{"compound": "Sn on Zn's site near the interface of amorphous Al2O3 on amorphous InGaZn4O7", "system": "0.3 Å into the amorphous InGaZn4O7 from interface 1", "method": "r2SCAN", "remark": "one site in one model; one charge is only metastable; the glass itself may hold the carrier; the same calculation in HSE06 missed its lab check", "(+2/+1) charge transition level above the VBM of amorphous InGaZn4O7 [eV]": 1.85, "(+2/0) charge transition level above the VBM of amorphous InGaZn4O7 [eV]": 1.65, "(+1/0) charge transition level above the VBM of amorphous InGaZn4O7 [eV]": 1.45}